Computed values

- Ca3Mg21Mn4O32 in Cmmm: r²SCAN+U shear modulus 104 GPa, Young's modulus 251 GPa
- RbBiO₃ in R3̄: r²SCAN+rVV10 formation energy -1.31 eV/atom
- CrIr₃ in P6₃/mmc: DFT-r2SCAN volume 13.8 Å³/atom
- Ti₂Re₃Al in P6₃/mmc, (101̄3) slab: DFT-r2SCAN surface energy 2.75 J/m2
- ZrCu4Cd in F-43m: DFT-r2SCAN formation energy -0.17 eV/atom
- RbCa₂Ta₃O₁₀ in P2₁/c: DFT-r2SCAN bulk modulus 90 GPa
- CaAlCrO4 in P-1: DFT-r2SCAN density 4.02 g/cm³, energy above competing phases 22 meV/atom, cohesive energy 5.94 eV/atom
- LaMgPd₂Al in P4/nmm: DFT-r2SCAN bulk modulus 82 GPa
- Ba3Pb2O3 in P4/nmm, (001) surface: RPBE (remark: relaxed again to a volume 8% larger than its try's) adsorption energy of H by RPBE 0.56 eV
- ordered MgTe₀.₅S₀.₅ in Pna2₁: r²SCAN+rVV10 volume 27.4 Å³/atom
- Ba₅Bi₃ in P6₃/mcm, (0001) slab: DFT-r2SCAN adsorption energy of whole CH4 in r2SCAN -0.12 eV
- YRu2 in P63/mmc, (0001) surface: DFT-r2SCAN work function 2.62 eV
- Mg₂Cd₁₅Si₆B₂O₃₂ in P1̄: DFT-r2SCAN density 5.73 g/cm³, energy above competing phases 60 meV/atom, cohesive energy 4.70 eV/atom
- alpha-VO(SO₄) in P4/n: DFT-r2SCAN density 3.40 g/cm³, energy above competing phases 15 meV/atom, cohesive energy 5.03 eV/atom [experimental value: density 3.36 g/cm³ (α, powder, X-ray density)]
- Mg11Zn4CrS16 in I4/mmm, interstitial H: DFT-r2SCAN binding energy of one added H atom -0.76 eV, volume that one added H atom takes up 55.9 Å³, change of the cell's net moment with one H atom added -0.69 μB
- MgScInS₄ in Imma: DFT-HSE06 calculated least direct gap 2.56 eV, calculated band gap with spin-orbit coupling 2.55 eV
- Er₂RhSi₃ in Fddd: r²SCAN+rVV10 (remark: 4f levels left out) calculated band gap 0.00 eV
- Rb2NaGaF6 in Fm-3m: DFT-r2SCAN bulk modulus 49 GPa
- Hg₅Ir₃Te₆ in Cmcm: DFT-r2SCAN magnetic moment 0.00 μB/atom
- Pb₃CdRu₄O₁₄ in C2, (001) slab: DFT-r2SCAN surface energy 0.95 J/m2
- Mg₆Zn₇SnTe₇Se₇ in R3, (123̄8) slab: DFT-r2SCAN surface energy 0.35 J/m2
- NiCr₂O₄ in P4₃2₁2: r²SCAN+U formation energy -2.03 eV/atom [experimental value: NiCr2O4 (phase not stated): formation enthalpy -1392 kJ/mol (298 K)]
- wurtzite CdS in P6₃mc, (101̄0) slab: HSE06, as a correction to r²SCAN+rVV10 ionisation energy by HSE06 at the most stable face 6.72 eV, electron affinity by HSE06 4.49 eV [experimental value: CdS (P63mc): ionisation energy 7.21 eV, electron affinity 4.5 eV (approximate value)]
- TaSe₂ in Ama2: r²SCAN+D4 formation energy -0.94 eV/atom
- KBiO₃ in Pn3̄: DFT-r2SCAN density 5.83 g/cm³, energy above competing phases 6 meV/atom, cohesive energy 3.61 eV/atom
- ordered MgTe₀.₇₅S₀.₂₅ in Pmm2: r²SCAN+rVV10 formation energy -1.15 eV/atom
- K₂ZnTe₂ in Ibam, (010) slab, sites: 1: the study of adsorption in the RPA (on RPBE's orbitals and r²SCAN+rVV10's structures) adsorption energy of H in the RPA 1.88 eV
- NaSrAlH2F4 in P3: r²SCAN+rVV10 density 3.25 g/cm³, energy above competing phases 36 meV/atom, cohesive energy 4.37 eV/atom
- Ni₆PtO₈ in Fm3̄m, (100) slab, on: cation: r²SCAN+U adsorption energy of NH3 on a metal or metalloid ion -1.71 eV
- TaRu₇ in P6̄m2, (0001) slab: RPBE adsorption energy of H by RPBE -0.58 eV
- Cs8Na2In2OS7 in P1: r²SCAN+rVV10 shear modulus 6 GPa, Young's modulus 18 GPa
- GeS₂ in I2₁2₁2₁, (112) slab: r²SCAN+rVV10 surface energy 0.54 J/m2